DFT results

## Co2NiSi6 (space group Immm), (100) surface, 3.8 Å film
GGA-PBEsol results
work function: 4.59 eV

## SnGeSi6O16 (space group C2/m)
LDA results
remark: doubtful: it includes the strain energy of another functional's geometry
formation energy: -2.84 eV/atom

## Sc2AlN3 (space group Cmc21)
PET-OMat-S (machine-learned potential) results
bulk modulus: 154 GPa

## Be4NiSi (space group F-43m), neutral Be-on-Si antisite (Be_Si), 24-atom cell, from the pure elements
r²SCAN results
remark: doubtful: it includes the strain energy of another functional's geometry
formation energy: -1.15 eV

## lautite (CuAsS), neutral interstitial As (As_i), 24-atom cell, from the pure elements
PET-MAD-S 1.6 (machine-learned potential) results
formation energy: 2.46 eV

## pyrite-type MgTe2 (space group Pa-3), substitutional I on the Te site (I_Te), 1 in 16
GGA-PBEsol results
net spin moment of the cell: 1 μB
largest spin moment on one atom: 0.273 μB

## CdF2, two-dimensional structure
PBE+D3(BJ) results
electron affinity: 5.05 eV

## (010)-oriented Ni2GeSi surface (space group Pmc21), 5.8 Å film
GGA-PBE results
density of states within about 0.2 eV of the Fermi level: 0.649 states/eV per atom